Task: estimate the r²SCAN with semicore states result for a Zn atom (bonded to 5 O at 2.00 to 2.12 Å) in a-InGaZnO (In:Ga:Zn = 1:1:4) (defect-free, quenched sample 1) (remark: such values missed their lab check; a learned potential made the glass).
Answer: nuclear quadrupole coupling constant C_Q of ⁶⁷Zn 15.3 MHz

Task: estimate the LAK on r²SCAN geometries result for a Zn atom (bonded to 4 O at 1.88 to 2.03 Å) in amorphous InGaZnO4 of low density (5.53 g/cm³) (defect-free, quenched sample 2) (remark: such values missed their lab check; a learned potential made the glass).
Answer: nuclear quadrupole coupling constant C_Q of ⁶⁷Zn -25.6 MHz

Task: estimate the r2SCAN meta-GGA result for a Zn atom (bonded to 4 O; 3.12 Å from the defect) at interstitial H (charge -1; as a hydroxyl; nearest metals Zn at 2.5 Å, Ga at 2.5 Å, In at 2.6 Å, Zn at 2.6 Å and Zn at 2.9 Å) in a-InGaZnO (In:Ga:Zn = 1:3:6) (remark: such values missed their lab check; a learned potential made the glass; metals trap two of the electrons, and in HSE06 such forms are almost never as stable as charge +1; includes a lasting rearrangement of the glass).
Answer: nuclear quadrupole coupling constant C_Q of ⁶⁷Zn -25.3 MHz and EFG tensor asymmetry 0.68

Q: What does r2SCAN meta-GGA give for a Zn atom (neighbours O at 1.93, 1.95 and 2.00 Å; H at 1.69 Å; nearest metal Zn at 2.85 Å; 1.69 Å from the defect) at an O vacancy holding one H (charge +1; as H on metal; the missing O was bonded to 2 In and 2 Zn; nearest metals Zn at 1.8 Å, In at 2.2 Å, In at 2.4 Å, Zn at 2.6 Å and Zn at 3.0 Å) in amorphous In-Zn-O with In:Zn = 1:3 (remark: such values missed their lab check; a learned potential made the glass)?
A: The nuclear quadrupole coupling constant C_Q of ⁶⁷Zn is -17.4 MHz and the EFG tensor asymmetry is 0.22.

Q: What does r2SCAN meta-GGA give for a Zn atom (bonded to 4 O; to 3 O without the defect; 3.63 Å from the defect) at an O vacancy (charge +2; the missing O was bonded to 4 Zn; nearest metals Zn at 2.4 Å, Zn at 2.5 Å, Zn at 2.5 Å, Zn at 2.7 Å and Zn at 3.6 Å) in amorphous Ga-Zn oxide (Ga:Zn = 1:5) (remark: such values missed their lab check; a learned potential made the glass)?
A: The nuclear quadrupole coupling constant C_Q of ⁶⁷Zn is 28.7 MHz and the EFG tensor asymmetry is 0.53.

Q: What does LAK on r²SCAN geometries give for a Zn atom (bonded to 4 O; to 5 O without the defect; 3.46 Å from the defect) at an O vacancy holding two H (charge +2; as one H on metal and a hydroxyl; the missing O was bonded to 1 In, 1 Ga and 2 Zn; nearest metals Ga at 1.8 Å, Zn at 2.1 Å, In at 2.5 Å, Zn at 2.9 Å and Zn at 3.5 Å) in amorphous In-Ga-Zn oxide (In:Ga:Zn = 4:2:3) (remark: such values missed their lab check; a learned potential made the glass)?
A: The nuclear quadrupole coupling constant C_Q of ⁶⁷Zn is 11.6 MHz.

Q: What does r2SCAN meta-GGA give for a Zn atom (bonded to 4 O at 1.89 to 2.08 Å) (the higher in coupling of 2 such) in amorphous In-Zn oxide (In:Zn = 1:1) (defect-free, quenched sample 2) (remark: such values missed their lab check; a learned potential made the glass)?
A: The nuclear quadrupole coupling constant C_Q of ⁶⁷Zn is 33.7 MHz and the EFG tensor asymmetry is 0.61.

Q: What does HSE06 on r²SCAN geometries give for a Zn atom (bonded to 4 O; 3.06 Å from the defect) at interstitial H (charge -1; as a hydroxyl; nearest metals Zn at 2.3 Å, Zn at 2.4 Å, In at 2.5 Å, Zn at 2.8 Å and Zn at 3.1 Å) in amorphous In-Ga-Zn oxide (In:Ga:Zn = 1:1:2) (remark: such values missed their lab check; a learned potential made the glass; metals trap two of the electrons, and in HSE06 such forms are almost never as stable as charge +1; the sign means little, as η is near 1)?
A: The nuclear quadrupole coupling constant C_Q of ⁶⁷Zn is -28.6 MHz.

Task: estimate the r2SCAN meta-GGA result for a Zn atom (bonded to 4 O; 3.15 Å from the defect) at interstitial H (charge +1; as a hydroxyl; nearest metals Zn at 2.4 Å, In at 2.5 Å, Ga at 2.5 Å, Ga at 2.5 Å and Zn at 2.6 Å) in a-InGaZnO (In:Ga:Zn = 2:1:2) (remark: such values missed their lab check; a learned potential made the glass).
Answer: nuclear quadrupole coupling constant C_Q of ⁶⁷Zn 32.8 MHz and EFG tensor asymmetry 0.46

Q: What does HSE06 on r²SCAN geometries give for a Zn atom (bonded to 4 O; 3.14 Å from the defect) at an O vacancy holding one H (charge +1; as H on metal; the missing O was bonded to 1 Ga and 3 Zn; nearest metals Ga at 1.8 Å, Zn at 1.9 Å, Zn at 2.4 Å, Zn at 3.0 Å and Zn at 3.2 Å) in amorphous Ga-Zn-O with Ga:Zn = 1:2 (remark: such values missed their lab check; a learned potential made the glass)?
A: The nuclear quadrupole coupling constant C_Q of ⁶⁷Zn is -25.9 MHz.

Q: What does HSE06 on r²SCAN geometries give for a Zn atom (bonded to 3 O and 1 H; to 4 O without the defect; 2.18 Å from the defect) at an O vacancy holding one H (charge +1; as H on metal; the missing O was bonded to 3 In and 1 Zn; nearest metals In at 2.0 Å, In at 2.2 Å, Zn at 2.3 Å, In at 2.4 Å and Zn at 3.2 Å) in a-InGaZnO (In:Ga:Zn = 4:1:1) (remark: such values missed their lab check; a learned potential made the glass)?
A: The nuclear quadrupole coupling constant C_Q of ⁶⁷Zn is 38.2 MHz.

Task: estimate the LAK on r²SCAN geometries result for a Zn atom (bonded to 4 O; 3.82 Å from the defect) at an O vacancy (charge 0; the missing O was bonded to 2 In, 1 Ga and 1 Zn; nearest metals In at 1.5 Å, In at 1.7 Å, Ga at 2.3 Å, Zn at 2.9 Å and Ga at 3.4 Å) in a-InGaZnO (In:Ga:Zn = 3:1:2) (remark: such values missed their lab check; a learned potential made the glass; includes a lasting rearrangement of the glass).
Answer: nuclear quadrupole coupling constant C_Q of ⁶⁷Zn -21.0 MHz

Q: What does r2SCAN meta-GGA give for a Zn atom (bonded to 4 O at 1.89 to 2.00 Å) in amorphous In-Ga-Zn oxide (In:Ga:Zn = 5:1:6) (defect-free, quenched sample 4) (remark: such values missed their lab check; a learned potential made the glass)?
A: The nuclear quadrupole coupling constant C_Q of ⁶⁷Zn is -13.7 MHz and the EFG tensor asymmetry is 0.64.

Task: estimate the HSE06 on r²SCAN geometries result for a Zn atom (bonded to 6 O at 1.95 to 2.44 Å) in amorphous In-Ga-Zn oxide (In:Ga:Zn = 2:1:1) (defect-free, quenched sample 2) (remark: such values missed their lab check; a learned potential made the glass).
Answer: nuclear quadrupole coupling constant C_Q of ⁶⁷Zn -28.2 MHz

Q: What does LAK on r²SCAN geometries give for a Zn atom (bonded to 4 O; 2.65 Å from the defect) at an O vacancy holding one H (charge +1; as H on metal; the missing O was bonded to 1 Ga and 3 Zn; nearest metals Zn at 1.7 Å, Zn at 1.8 Å, Zn at 2.6 Å, Ga at 3.2 Å and Ga at 3.2 Å) in amorphous Ga-Zn-O with Ga:Zn = 1:1 (remark: such values missed their lab check; a learned potential made the glass; includes a lasting rearrangement of the glass)?
A: The nuclear quadrupole coupling constant C_Q of ⁶⁷Zn is 29.2 MHz.

Q: What does r2SCAN meta-GGA give for a Zn atom (bonded to 4 O; 3.92 Å from the defect) at an O vacancy (charge +2; the missing O was bonded to 4 Zn; nearest metals Zn at 1.9 Å, Zn at 2.3 Å, Zn at 2.3 Å, Zn at 2.6 Å and Zn at 3.1 Å) in amorphous In-Zn-O with In:Zn = 1:5 (remark: such values missed their lab check; a learned potential made the glass; the sign means little, as η is near 1)?
A: The nuclear quadrupole coupling constant C_Q of ⁶⁷Zn is -18.6 MHz and the EFG tensor asymmetry is 0.97.

Q: What does r2SCAN meta-GGA give for a Zn atom (bonded to 5 O; 3.87 Å from the defect) at an O vacancy (charge +2; the missing O was bonded to 1 In, 1 Ga and 1 Zn; nearest metals Zn at 1.7 Å, Ga at 2.0 Å, In at 2.3 Å, Ga at 2.6 Å and Ga at 2.8 Å) in a-InGaZnO (In:Ga:Zn = 1:3:2) (remark: such values missed their lab check; a learned potential made the glass)?
A: The nuclear quadrupole coupling constant C_Q of ⁶⁷Zn is -20.8 MHz and the EFG tensor asymmetry is 0.84.